DFT results

Task: estimate the r²SCAN with HSE06 band edges result for F on As's site in zinc-blende GaAs (F-43m) (in the growth that favours it most).
Answer: formation energy E<sub>f</sub> of the defect with charge +2 for a Fermi level at the top of the valence band 1.30 eV, formation energy E<sub>f</sub> of the defect with charge +1 for a Fermi level at the top of the valence band 1.88 eV, formation energy E<sub>f</sub> of the defect with charge 0 for a Fermi level at the top of the valence band 2.17 eV, formation energy E<sub>f</sub> of the defect with charge -1 for a Fermi level at the top of the valence band 3.56 eV, formation energy E<sub>f</sub> of the defect with charge -2 for a Fermi level at the top of the valence band 4.72 eV and formation energy E<sub>f</sub> of the defect with charge -3 for a Fermi level at the top of the valence band 6.77 eV

Q: What does DFT (r2SCAN) give for diffusion of interstitial Ge in β-Ga<sub>2</sub>O<sub>3</sub> (+2 charge state) (remark: this method missed its lab check)?
A: The barrier height for migration in the [0 1 0] direction is 0.80 eV.

Q: What does r²SCAN with HSE06 band edges give for a Ho atom occupying a Sr lattice site in Ba<sub>3</sub>SrZn<sub>2</sub>W<sub>2</sub>O<sub>12</sub> (R3m, no. 160) (remark: further charges may be stable)?
A: The number of unpaired electrons outside 4f shells in charge state +1 is 0.00 and the number of unpaired electrons outside 4f shells in charge state 0 is 1.

Q: What does r²SCAN with HSE06 band edges give for a Be atom occupying a B lattice site in BaAl<sub>2</sub>O(BO<sub>3</sub>)<sub>2</sub> (R32, no. 155) (remark: further charges may be stable)?
A: The no-phonon line energy for electron trapping by the defect in charge state 0 is 4.19 eV, the Franck-Condon shift d<sub>FC</sub> for capture of an electron by a center of charge 0 is 1.49 eV, the mean energy of the phonons coupled to electron capture by a center of charge 0 is 74 meV, the classical barrier for nonradiative electron capture in the 0 charge state is 1.23 eV, the peak emission energy E<sub>em</sub> for electron capture at charge 0 (if radiative) is 2.71 eV and the luminescence band width at 300 K for capture of an electron by the defect with charge 0 is 0.83 eV.